Within r2SCAN, Cu4ThY2 (space group Immm) is found to have a net magnetization of 0.00 μ_B/atom. ThNH (space group R-3m) was studied in r2SCAN+rVV10, where its net magnetization equals 0.00 μ_B/atom. ZrGeTe (space group P4/nmm) was studied in PBEsol, where its net magnetization equals 0.00 μ_B/atom. Zn2Rb2O3 (space group P21/c) was studied in r2SCAN, where its net magnetization equals 0.00 μ_B/atom. Ni2ScEr2 (space group P4/mbm) was studied in r2SCAN (remark: 4f moments left out), where its net magnetization equals 0.00 μ_B/atom. Within r2SCAN, RhAs (space group Pnma) is found to have a net magnetization of 0.00 μ_B/atom. Within r2SCAN, NpSiTe (space group P21/m) (remark: the magnetic order is undecided) is found to have a net magnetization of 0.00 μ_B/atom. SmNi2B2 (space group C2/c) was studied in r2SCAN (remark: 4f moments left out), where its net magnetization equals 0.00 μ_B/atom. Within r2SCAN, Co2BiRbO6 (space group R-3) is found to have a net magnetization of 0.00 μ_B/atom. Zr2Ir6B (space group Fm-3m) was studied in r2SCAN, where its net magnetization equals 0.00 μ_B/atom. Within r2SCAN+U, NaMnO2 (space group Pmmn) is found to have a net magnetization of 0.00 μ_B/atom. TaCs3Se4 (space group Pnma) was studied in r2SCAN+rVV10, where its net magnetization equals 0.00 μ_B/atom.